Simulation summary

| formula | symmetry | case | method | remark | result |
|---|---|---|---|---|---|
| chlorine-passivated Ge(100)-2×1 surface with a single Cl on every dimer atom | - | surface Ge atom (bonded to 2 Ge, and to 2 O of the adsorbate; 3.6 Å below the adsorbate-free surface's top heavy atom) beside reacted RuO4 (inserted into a surface bond), adsorbed at a surface density of 0.78 × 10¹⁴ per cm² | r2SCAN on r2SCAN+rVV10 geometries | other products may be lower | Bader charge of Ge (ground state) 1.04 e; Bader charge of Ge (with the core hole, counting its charge) 0.97 e |
| α-quartz GeO2 | P3121 | F on O's site next to interstitial H, charge 0, atom: Ge with 1 H at 1.49 Å and 3 O at 1.76 to 1.79 Å, 1.5 Å from the defect | DFT (r2SCAN) | - | Bader charge of Ge (ground state) 2.21 e; change in the Bader charge of Ge (from the perfect crystal) -0.31 e |